Calculated properties

compound & space group & system & theory & remark & result & experiment \\
\hline
InNaAsH & No. 186 & - & r²SCAN & - & volume 21 Å³ per atom & - \\
TiSe3 (titanium triselenide) & No. 63 & - & r2SCAN+D3(BJ) & - & formation energy -1.0 eV per atom & - \\
Sr3V2O8 (strontium orthovanadate) & No. 166 & - & GGA-PBEsol & - & computed band gap 3.6 eV & optical gap = 3.85 eV (rhombohedral, fundamental absorption boundary, optical absorption) \\
BaGe2 & P-3m1 & - & RPA@r2SCAN & - & formation energy -0.6 eV per atom & - \\
HfZrLiCuSn4 & Pmm2 & - & MACE-MPA-0 (machine-learned potential) & - & lowest optical phonon at the zone centre (negative if imaginary) 58.76 cm⁻¹ & - \\
Sr4MgZnSb4 & Cm & -1.5% biaxial strain in the (001) plane & evGW0@r2SCAN & - & computed smallest direct gap 1.548 eV & - \\
NbAlF3 & Pm-3m & - & HSE & - & density of states within about 0.2 eV of the Fermi level 1.051 states/eV per atom & - \\
Pd7Al3 & C2/m & - & r2SCAN+SOC & doubtful: it includes the strain energy of another functional's geometry & formation energy -0.8 eV per atom & - \\